DFT results

| compound | space group | system | theory | remark | result |
|---|---|---|---|---|---|
| reaction in which HO$_2$⁻ in water oxidizes the silicon–silicon bond of the Si model cluster Si(OH)$_3$-SiH$_3$ | - | no further explicit waters, etchant at 1 mol/L, multistep oxidation | r2SCAN-D4/SMD//B3LYP-D4 | this method missed its lab check; with so few waters the separated reactants lie too high, so the etchant seems too reactive | Gibbs free energy of activation ΔG‡ at 25 °C for the greatest climb from the reactants or any previously reached minimum 34.7 kJ mol⁻¹; log10 of the per-bond transition state theory rate in s⁻¹ at 25 °C in 1 M etchant 6.7 |
| free-standing (110) film of 10 cation layers cut from zinc blende (F-43m) AlN | - | indexed on a 4.4 × 4.4 × 4.4 Å cell, 2×2 cell, with 3 H2O taken up on each face per 54 Å² cell | r2SCAN+rVV10 | not checked against measurements; sensitive to the arrangement of H | magnitude of the vacuum-level offset between the two faces 0.00 eV; ionisation energy minus that of the adsorbate-free film (taken from the bulk valence band edge, mean of both sides) 0.07 eV |
| Re at the coincidence interface of Mo(110) with N-terminated WC-type TaN(0001) | - | one solute atom per 1.05 nm², matched at 15:14 surface cells, rotated by 0.4°, TaN strained by 1.4% and -0.7% | RPBE | the same calculation in r2SCAN missed its lab check; an idealized interface, with no sites tried inside the TaN; the fracture surfaces are metastable | Δ(2γ_int) per solute atom in the Rice-Wang model, solute on the Mo fracture surface (negative = embrittling) 0.18 eV |
| amorphous oxide of In and Zn in the atomic ratio 1:5 | - | O atom (bonded to 1 In and 3 Zn; 2.87 Å from the defect) at interstitial H (charge -1; as a hydroxyl; nearest metals Zn at 2.4 Å, Zn at 2.4 Å, Zn at 2.6 Å, Zn at 2.8 Å and Zn at 2.9 Å) | HSE06 on r2SCAN geometries | such values missed their lab check; a learned potential made the glass; it may ionize in a larger cell; metals trap two of the electrons, and in HSE06 such forms are almost never as stable as charge +1; includes a lasting rearrangement of the glass | ¹⁷O quadrupole coupling C_Q (eQV_zz/h) -2.47 MHz |
| first transition state of the Si-N bond-breaking wet-etch reaction of Si(NH$_2$)$_2$(OH)-NHSiH$_3$ (SiN_x cluster model) with aqueous H$_2$PO$_4$⁻ | - | 3 further explicit waters, etchant at 1 mol/L, associative path; at this point: Si-O forms and H transfer | ωB97M-V/SMD//B3LYP-D4 | - | Wiberg index of the scissile Si–N bond to the leaving group 0.78; charge of the central Si in Knizia's intrinsic atomic orbital scheme 1.77 e; IAO charge on the leaving N -1.19 e; Si-O WBO (bond being formed) 0.09 |
| diamond cubic silicon | - | point defect Y$_{\mathrm{i}}$, charge 0, spin 3/2, about Td symmetry, nucleus: Si with 4 Si at 2.33 to 2.50 Å and 1 Y at 2.84 Å, 2.84 Å from the atom with the most spin, mean of 6 alike | HSE06 hybrid DFT | the ground state is unsure; probably depends on the cell's size; the isotropic part lacks core polarization | eigenvalue of A(²⁹Si) closest to zero 2.85 MHz; ²⁹Si hyperfine parameter A$_2$ (principal values ordered by magnitude) 3.36 MHz; ²⁹Si A-tensor eigenvalue of greatest magnitude -5.06 MHz |
| Ni$_3$Hf | R$\bar{3}$m | - | r2SCAN meta-GGA | - | a$_{hex}$ 5.233 Å; lattice parameter c (hexagonal setting) 19.090 Å |
| gaseous Al(SiCl3)Cl2 | - | name: dichloro(trichlorosilyl)aluminium | ωB97M-V//ωB97X-D3(BJ) | - | rms radius of the orbital vacated by ionization without geometry relaxation 2.4 Å |